Calculated properties

Task: estimate the HSE06 hybrid DFT result for BaYPt2 (space group Amm2) (remark: doubtful: it includes the strain energy of another functional's geometry).
Answer: energy of formation -1.0 eV/atom

Q: What does r2SCAN meta-GGA give for AlIn$_{3}$P$_{3}$Sb (space group No. 160)?
A: The energy of formation is -0.4 eV/atom.

Q: What does DFT (PBEsol) give for the lithium indium zirconium selenide LiInZrSe$_{3}$ (space group No. 11)?
A: The energy of formation is -1.0 eV/atom.

Task: estimate the SOGGA result for the zirconium nitride Zr$_{2}$N (space group No. 166).
Answer: energy of formation -1.3 eV/atom

Q: What does DFT (PBEsol) give for Zn$_{2}$CdS$_{2}$Se (space group No. 156)?
A: The energy of formation is -0.7 eV/atom.

Q: What does r2SCAN meta-GGA give for Ag$_{2}$BC$_{2}$ (space group No. 139)?
A: The energy of formation is 1.2 eV/atom.

Task: estimate the MACE-MPA-0 (machine-learned potential) result for the gadolinium tin sulfide GdSnS (space group No. 129).
Answer: energy of formation -1.1 eV/atom

Task: estimate the MS-PBEl result for the strontium gallium aluminum selenide SrGaAlSe₄ (space group P4/nbm).
Answer: energy of formation -1.2 eV/atom

Q: What does SevenNet-0 (machine-learned potential) give for intermetallic AlLaSn (space group No. 194)?
A: The energy of formation is -0.6 eV/atom.

Task: estimate the PET-OMat-S (machine-learned potential) result for the silver indium gallium sulfide Ag$_{2}$InGaS$_{4}$ (space group No. 121).
Answer: energy of formation -0.5 eV/atom

Q: What does rVV10 give for InSbS$_{3}$ (space group No. 31)?
A: The energy of formation is -0.5 eV/atom.

Task: estimate the AM05 result for intermetallic BaMgGa$_{3}$ (space group No. 119).
Answer: energy of formation -0.4 eV/atom

Q: What does HSE06 hybrid DFT give for the strontium magnesium oxide SrMg$_{3}$O$_{4}$ (space group No. 221)?
A: The energy of formation is -2.4 eV/atom.

Task: estimate the r2SCAN meta-GGA result for intermetallic Sr$_{2}$PdPt (space group No. 160).
Answer: energy of formation -0.6 eV/atom

Q: What does PET-OMat-S (machine-learned potential) give for the calcium magnesium antimonide CaMgSb (space group No. 139)?
A: The energy of formation is -0.7 eV/atom.

Task: estimate the r2SCAN meta-GGA result for potassium uranate (K$_{2}$UO$_{4}$) (space group No. 139).
Answer: energy of formation -2.9 eV/atom
When it is measured, the formation enthalpy is -451.39 kcal/mol, or -2.7963 eV/atom (298 K, solution-reaction calorimetry).

Task: estimate the PET-MAD-S 1.6 (machine-learned potential) result for the calcium gallium aluminum sulfide CaGaAlS$_{4}$ (space group No. 63).
Answer: energy of formation -1.5 eV/atom

Task: estimate the DFT (PBEsol) result for intermetallic Ti$_{2}$TaAu (space group No. 40).
Answer: energy of formation -0.3 eV/atom

Q: What does DFT-LDA give for Ti4ZnInN2 (space group P-6m2)?
A: The energy of formation is -1.3 eV/atom.

Q: What does DFT (PBEsol) give for Mn$_{2}$La$_{2}$O$_{3}$S$_{2}$ (space group No. 139)?
A: The energy of formation is -2.2 eV/atom.

Q: What does optPBE-vdW give for intermetallic Ti$_{6}$PtAl (space group No. 200)?
A: The energy of formation is -0.4 eV/atom.

Task: estimate the r2SCAN meta-GGA result for LiScSTe (space group No. 166).
Answer: energy of formation -1.6 eV/atom

Task: estimate the DFT (PBEsol) result for the strontium silver telluride SrAg$_{2}$Te$_{2}$ (space group No. 164).
Answer: energy of formation -0.7 eV/atom

Task: estimate the DFT-LDA result for ReMo$_{2}$SSe$_{5}$ (space group No. 8) (remark: doubtful: it includes the strain energy of another functional's geometry).
Answer: energy of formation -0.6 eV/atom

Task: estimate the PET-MAD-S 1.6 (machine-learned potential) result for the strontium cadmium silicide SrCdSi (space group No. 119).
Answer: energy of formation -0.4 eV/atom

Q: What does r2SCAN meta-GGA give for the rubidium lithium bromide RbLiBr$_{2}$ (space group No. 166)?
A: The energy of formation is -1.9 eV/atom.

Task: estimate the PET-OMat-S (machine-learned potential) result for intermetallic ScAlGa (space group No. 139).
Answer: energy of formation -0.5 eV/atom

Q: What does DFT (PBEsol) give for the yttrium palladium telluride Y$_{2}$PdTe (space group No. 166)?
A: The energy of formation is -1.1 eV/atom.

Task: estimate the TM result for In2Ga3P2Sb3 (space group R3m) (remark: doubtful: it includes the strain energy of another functional's geometry).
Answer: energy of formation -0.1 eV/atom

Task: estimate the MACE-MPA-0 (machine-learned potential) result for intermetallic MgPt$_{5}$ (space group No. 65).
Answer: energy of formation -0.4 eV/atom

Task: estimate the MACE-MPA-0 (machine-learned potential) result for BeMg4Se3Te2 (space group Imm2).
Answer: energy of formation -1.0 eV/atom

Task: estimate the WC result for BaTiSe3 (space group P4mm).
Answer: energy of formation -1.6 eV/atom